M-fergusonite lutetium orthoniobate, Na interstitial defect | r2SCAN, against HSE06's band edges | defect's donor level, below the conduction-band bottom 0.90 eV | defect's deepest level, from the nearer band edge 0.90 eV
orthorhombic Cs₃AgSn₄ [Pmmn, #59] | r2SCAN+rVV10 | formation energy -0.4 eV per atom
tetragonal HfGa [P4/mmm, #123] | r2SCAN+rVV10 | net magnetic moment 0.0 μB per atom
orthorhombic AgTe₅ [Cmcm, #63] | a search for other structures (r2SCAN, from learned potentials' guesses) | height above the crystal of the lowest other structure that a search finds -19 meV per atom
TaBeGa [Imma] | r2SCAN meta-GGA | theoretical band gap 0.0 eV
CuAu-type NiPt, (101) surface | r2SCAN meta-GGA | surface energy 1.8 J/m²
Sr2SiS4 [P21/m] | DD-RSH-CAM with spin-orbit coupling | theoretical excess of the least direct gap over the band gap by DD-RSH-CAM 0.18 eV
monoclinic Bi₆TiO₈(PO₄)₂ [C2, #5] | r2SCAN+rVV10 | bulk modulus 74 GPa